DFT results

## decomposition of surface-bound HCOO to surface-bound HCO and oxygen adatom on Ru(10-11)
r²SCAN+rVV10//rev-vdW-DF2 results
remark: not checked against measurements
ΔE_rxn (species adsorbed separately): -0.75 eV